Computed values

Ba1 Hf2 O6 Sr1(110) surface in Fm3̄m, cubic was studied in the study of adsorption in HSE06 (starting from r²SCAN's structures), where its ΔE_F* (HSE06) equals 0.042 eV.

cubic barium zirconate(100) surface in Pm3̄m, cubic was studied in the study of adsorption in HSE06 (starting from r²SCAN's structures), where its ΔE_F* (HSE06) equals -0.11 eV.

Within the study of adsorption in HSE06 (starting from r²SCAN's structures), Mg1 O5 Zr2(110) surface in Cmcm, orthorhombic is found to have a ΔE_F* (HSE06) of 1.263 eV.

paraelectric barium aluminate(0001) surface was studied in the study of adsorption in HSE06 (starting from r²SCAN's structures), where its ΔE_F* (HSE06) equals -0.91 eV.